DFT results

crystal & symmetry & case & functional & remark & result & lab value \\
\hline
ordered Ge0.8Si0.2 & #12 & (001)-oriented surface, H-capped slab of thickness 11.0 Å & HSE06@PBE & - & calculated bandgap 1.8 eV & bulk Ge0.8Si0.2 (alloy, Fd-3m): band gap = 0.86 eV (single crystal) \\
FeNi3B4 & #38 & (010)-oriented surface, 7.1 Å thick layer & PBEsol & - & N(E) within ~0.2 eV of E_F 0.439 states/eV per atom; spin polarization around the Fermi energy -7.47 %; largest local spin magnetic moment μ_spin 1.560 Bohr magnetons & - \\
ordered MoS0.75Te0.5Se0.75 & #6 & - & PET-OMat-S (machine-learned potential) & doubtful: it includes the strain energy of another functional's geometry & formation energy referenced to the Pm phases of Mo4S3Te5 and Mo4S3Se5 3.126 meV per atom & - \\
NaCrSe2 & #166 & (11-20)-oriented surface, 5.5 Å thick layer & r2SCAN & - & calculated bandgap 0.0 eV & - \\
RhCo2 & #164 & (10-10)-oriented surface, 8.9 Å thick layer & r2SCAN & doubtful: it includes the strain energy of another functional's geometry & E_surf 2.1 J/m^2 & - \\
Na3AgF4 & #221 & - & PBE+rVV10L & doubtful & direction-averaged hole mass m_h (harmonic mean) 1.211 m_0 & - \\
HfSi2 & - & (001) slab, thickness t ≈ 9 Å & PBEsol & - & WF 4.4 eV & - \\
orthorhombic Cu2GeSe3 & Imm2 & (100) surface, 6.0 Å film & PBEsol & - & WF 5.1 eV & - \\
YBr & #164 & - & PET-OMat-S (machine-learned potential) & doubtful: it includes the strain energy of another functional's geometry & ΔE_f -1.3 eV atom⁻¹ & - \\
AlN & - & (001) slab, ~8 Å thick, outermost Al replaced by Sc & revPBE & - & calculated bandgap 0.4 eV & - \\
PdNiSi2 & - & (010) slab, approximately 12 Å thick, indexed in the ordered unit cell, with Pt on the outermost Pd sites & PW91 & - & N(E) within ~0.2 eV of E_F 0.478 states/eV per atom & - \\
ordered AgAl0.5Ga0.5AsI & #5 & (100)-oriented surface, 9.2 Å thick layer & HSE06@PBE & - & calculated min. direct gap 1.484 eV & - \\
ordered BiSbSe0.5S0.5Te2 & #8 & nanosheet, 3-layer stack & optB88-vdW & doubtful & CBM depth below vacuum 5.9 eV & - \\
Ge3Si7C2 & Cm & - & PBEsol+D3(BJ) & doubtful: it includes the strain energy of another functional's geometry & ΔE_f 0.2 eV atom⁻¹ & - \\
In2Sc2Cd2O7N & #160 & two solute atoms far from each other & HSEsol & - & calculated occupied-unoccupied gap 0.000 eV; total spin magnetic moment of the cell 2 Bohr magnetons; largest local spin magnetic moment μ_spin 0.639 Bohr magnetons & - \\
AuGaSTe & R3m & (11-20) surface, 4.3 Å film & CHGNet 0.3.0 (machine-learned potential) & - & E_surf 0.0 J/m^2 & - \\